Q: What does OFR2 give for Mo₂GaC MAX phase (P6₃/mmc) (-2% uniaxial strain along [1-100])?
A: The near-Fermi-level density of states (DOS, window half-width ≈ 0.2 eV) is 0.556 states/eV per atom.

Task: estimate the optB88-vdW result for ZrMo₂Te₆ (P3̄1m).
Answer: near-Fermi-level density of states (DOS, window half-width ≈ 0.2 eV) 0.608 states/eV per atom

Task: estimate the r2SCAN+D3(BJ) result for SrCd₃Ga (I4mm).
Answer: near-Fermi-level density of states (DOS, window half-width ≈ 0.2 eV) 0.428 states/eV per atom

Task: estimate the rVV10 result for NbMoS₃Se (P3m1).
Answer: near-Fermi-level density of states (DOS, window half-width ≈ 0.2 eV) 0.526 states/eV per atom

Task: estimate the HSE06 hybrid DFT result for VZrCN (R3̄m).
Answer: near-Fermi-level density of states (DOS, window half-width ≈ 0.2 eV) 0.340 states/eV per atom

Q: What does r2SCAN-L give for V₂CO (P4/mmm) (remark: not the ground state; doubtful)?
A: The near-Fermi-level density of states (DOS, window half-width ≈ 0.2 eV) is 0.729 states/eV per atom, the Fermi velocity averaged over the Fermi surface is 2.717 10⁵ m/s, the spin polarisation in the vicinity of the Fermi level is 29.95 % and the largest local magnetic moment (spin contribution) is 1.804 μ_B.

Q: What does rSCAN give for ordered Hf₀.₅Zr₀.₅N (P6₃/mmc)?
A: The near-Fermi-level density of states (DOS, window half-width ≈ 0.2 eV) is 0.066 states/eV per atom.

Task: estimate the HSE06 hybrid DFT result for BaLaCuSe₄ (I4mm).
Answer: near-Fermi-level density of states (DOS, window half-width ≈ 0.2 eV) 0.182 states/eV per atom

Q: What does r2SCAN meta-GGA give for NiCu₂ (I4/mmm)?
A: The near-Fermi-level density of states (DOS, window half-width ≈ 0.2 eV) is 0.596 states/eV per atom and the Fermi velocity averaged over the Fermi surface is 4.969 10⁵ m/s.

Q: What does HSE03 give for Rh2Ni2Mg3In (Fmmm) (+3% biaxial strain in the (100) plane, other dimensions held)?
A: The near-Fermi-level density of states (DOS, window half-width ≈ 0.2 eV) is 0.207 states/eV per atom, the strain energy is 21.30 meV atom⁻¹ and the average in-plane stress (σxx + σyy)/2 (tensile > 0) is 7.305 GPa.

Q: What does r2SCAN meta-GGA give for LaMg₄Ge₃ (P4/mmm)?
A: The near-Fermi-level density of states (DOS, window half-width ≈ 0.2 eV) is 0.326 states/eV per atom, the Voigt–Reuss–Hill shear modulus is 34.60 GPa, the Young's modulus E in the Hill approximation is 87.37 GPa, the C11 is 125.0 GPa, the C12 is 21.89 GPa and the C13 is 39.39 GPa.

Task: estimate the DFT-LDA result for Ti₂TaRe₃ (P3m1).
Answer: near-Fermi-level density of states (DOS, window half-width ≈ 0.2 eV) 0.648 states/eV per atom